Calculated properties

Within DFT (PBEsol), orthorhombic GeSi2O6 [C222] (+1.5% (001) biaxial strain) is found to have a lattice constant a of 5.220 Å, a lattice constant b of 9.184 Å, a lattice constant c of 5.561 Å, a density of 2.800 g/cm³, a mean distance to the nearest neighbour of 1.634 Å and a shortest distance from O to its first shell of neighbours of 1.619 Å.